First-principles data

DFT (PBEsol) run on Cd2PCl (P3m1), (11-20)-oriented surface, 8.6 Å thin film finished: nearest-neighbor distance averaged over all atoms = 2.489 Å, slab thickness d between the centres of the outermost atoms = 7.397 Å, shortest interatomic distance = 2.415 Å
DFT (PBE) run on Sc2InN3 (I4/mmm), (110)-oriented surface, 6.9 Å thin film finished: nearest-neighbor distance averaged over all atoms = 2.216 Å, slab thickness d between the centres of the outermost atoms = 4.679 Å, shortest interatomic distance = 2.179 Å
DFT (PBE) run on ScGa (Pm-3m), (110)-oriented surface, 4.7 Å thin film finished: nearest-neighbor distance averaged over all atoms = 2.920 Å, slab thickness d between the centres of the outermost atoms = 2.712 Å, shortest interatomic distance = 2.920 Å
DFT (PBE) run on Sc2O3 (R-3c), (10-11)-oriented surface, 8.9 Å thin film finished: nearest-neighbor distance averaged over all atoms = 2.000 Å, slab thickness d between the centres of the outermost atoms = 8.258 Å, shortest interatomic distance = 1.930 Å
DFT (PBEsol) run on δ1-MoN, (11-20)-oriented surface, 8.5 Å thin film finished: nearest-neighbor distance averaged over all atoms = 2.104 Å, slab thickness d between the centres of the outermost atoms = 6.988 Å, shortest interatomic distance = 2.062 Å
DFT (PBEsol) run on CeS (Fm-3m), (110)-oriented surface, 7.9 Å thin film finished: nearest-neighbor distance averaged over all atoms = 2.750 Å, slab thickness d between the centres of the outermost atoms = 6.067 Å, shortest interatomic distance = 2.696 Å
r2SCAN meta-GGA run on NaNbO3 (R3c), (11-20) surface, 11.0 Å film finished: nearest-neighbor distance averaged over all atoms = 1.964 Å, slab thickness d between the centres of the outermost atoms = 10.22 Å, shortest interatomic distance = 1.778 Å
DFT (PBE) run on cubic AlP, (110)-oriented surface, 9.7 Å thin film finished: nearest-neighbor distance averaged over all atoms = 2.358 Å, slab thickness d between the centres of the outermost atoms = 8.150 Å, shortest interatomic distance = 2.333 Å
DFT (PBE) run on rutile TiO2 (P42/mnm), (001) surface, 7.4 Å film finished: nearest-neighbor distance averaged over all atoms = 1.876 Å, slab thickness d between the centres of the outermost atoms = 5.944 Å, shortest interatomic distance = 1.806 Å
r2SCAN meta-GGA run on Si3As3N (P63/m), (0001) surface, 5.7 Å film finished: nearest-neighbor distance averaged over all atoms = 2.061 Å, slab thickness d between the centres of the outermost atoms = 4.332 Å, shortest interatomic distance = 1.743 Å
DFT (PBE) run on VCrMo2N4 (P-3m1), (11-20) surface, 7.0 Å film (remark: doubtful) finished: nearest-neighbor distance averaged over all atoms = 1.998 Å, slab thickness d between the centres of the outermost atoms = 5.508 Å, shortest interatomic distance = 1.879 Å
r2SCAN meta-GGA run on CdCl2 (Pnnm), (001)-oriented surface, 5.8 Å thin film finished: nearest-neighbor distance averaged over all atoms = 2.457 Å, slab thickness d between the centres of the outermost atoms = 4.191 Å, shortest interatomic distance = 2.439 Å
rev-vdW-DF2 run on alpha-GeS, freestanding sheet, 1 layer thick finished: nearest-neighbor distance averaged over all atoms = 2.415 Å, thickness d from the bottommost to the topmost atom = 2.577 Å, a = 3.676 Å
DFT (PBEsol) run on HfTiO4 (C2/m), (001)-oriented surface, 21.7 Å thin film finished: nearest-neighbor distance averaged over all atoms = 1.941 Å, slab thickness d between the centres of the outermost atoms = 20.28 Å, shortest interatomic distance = 1.805 Å
DFT (PBEsol) run on GaAlPSb (R3m), (11-20)-oriented surface, 4.2 Å thin film finished: nearest-neighbor distance averaged over all atoms = 2.381 Å, slab thickness d between the centres of the outermost atoms = 2.989 Å, shortest interatomic distance = 2.291 Å
DFT (PBE) run on ZrTi2N3 (Immm), (010)-oriented surface, 8.8 Å thin film finished: nearest-neighbor distance averaged over all atoms = 2.095 Å, slab thickness d between the centres of the outermost atoms = 6.643 Å, shortest interatomic distance = 2.021 Å